First-principles data

Within DD-PBE0 on HSE06 geometries, the point defect Ni_Ge in rutile GeO2 (P4_2/mnm) (charge -2, spin 1, about D2h symmetry, nucleus: Ni with 6 O at 1.99 to 2.01 Å, part of the defect and with the most spin) (remark: not checked against measurements) is found to have a quadrupole coupling eQVzz/h of ⁶¹Ni of -1.42 MHz.
Within r2SCAN on HSE06 geometries, Ni on C's site in C (Fd-3m) (charge +1, spin 1/2, about C2v symmetry, nucleus: Ni with 4 C at 1.75 to 1.78 Å, part of the defect and with the most spin) (remark: not checked against measurements) is found to have a quadrupole coupling eQVzz/h of ⁶¹Ni of -59.1 MHz.